First-principles data

Formula & Case & Functional & Remark & d_min(O_molecule–Zr_surface) [angstrom] & d_min(H_molecule–O_surface) [angstrom] & Relative lengthening of the molecule's most elongated O-H bond upon adsorption [%] & sum of the Bader net atomic charges over the adsorbed molecule [e] \\
\hline
hydroxylated (-111) surface of monoclinic ZrO2, with 4.5 bridging OH groups per nm² & acetic acid adsorbed, 1.33 nm² cell & r²SCAN+rVV10 & includes a rearrangement of the surface & 2.22 & 1.36 & 13 & -0.03 \\